Computed values

Within HSE06 hybrid DFT, a rhombohedral ZnCrF₆(011̄2) slab (R3̄) (outermost layer F, subsurface 2 F, from the bulk band edges) is found to have an ionization energy of 10.55 eV.
a trigonal BaMg₂FeH₈(0001) slab (P3̄m1) (outermost layer H, subsurface Ba, from the bulk band edges) was studied in r2SCAN meta-GGA, where its ionization energy equals 4.07 eV.
Within r2SCAN+rVV10, a monoclinic C₄H₁₄CdCl₄N₂(010) slab (P2₁/c) (outermost layer Cl, subsurface H, from the bulk band edges) is found to have an ionization energy of 7.17 eV.
Within HSE06 hybrid DFT, a monoclinic MgTi₂O₂(PO₄)₂(100) slab (P2₁/c) (outermost layer half a layer of Mg, subsurface O, from the bulk band edges) is found to have an ionization energy of 9.49 eV.
a monoclinic CrBr₂(001) slab (C2/m) (outermost layer Br, subsurface Cr, from the bulk band edges) was studied in r2SCAN+U+rVV10, where its ionization energy equals 5.87 eV.
Within r2SCAN+rVV10, the (111) surface of KHgSbS3 (C2/c) (ending in S over Hg, from the bulk band edges) is found to have an ionization energy of 4.91 eV.
a trigonal SrCu₂GeS₄(101̄0) slab (P3₂21) (outermost layer S, subsurface Cu, from the bulk band edges) was studied in r2SCAN meta-GGA, where its ionization energy equals 4.87 eV.
Within r2SCAN meta-GGA, a tetragonal ScIn(AsO₄)₂(110) slab (I4̄m2) (outermost layer 2 O, subsurface InAs, from the bulk band edges) is found to have an ionization energy of 8.47 eV.